| compound | space group | system | method | remark | principal ²⁷Al hyperfine coupling of smallest magnitude [MHz] | aluminum-27 A-tensor principal value ranked second by magnitude [MHz] | aluminum-27 A-tensor principal value with the largest magnitude [MHz] |
|---|---|---|---|---|---|---|---|
| wurtzite AlN | P63mc | Ge on Al's site next to a vacancy of Al, charge 0, spin 1, about C1 symmetry, nucleus: Al with 4 N at 1.87 to 1.89 Å, 1.87 Å from the atom with the most spin, the higher in isotropic coupling's size of 2 such | HSE06 | the isotropic part lacks core polarization | -13.4 | -14.9 | -15.2 |
| alpha-Al₂O₃ | #167 | niobium dopant on an aluminum site (Nb_Al), charge 0, spin 1, about C3 symmetry, nucleus: Al with 6 O at 1.84 to 2.01 Å, 2.78 Å from the atom with the most spin | HSE06 | the isotropic part lacks core polarization | -0.15 | -1.94 | -1.94 |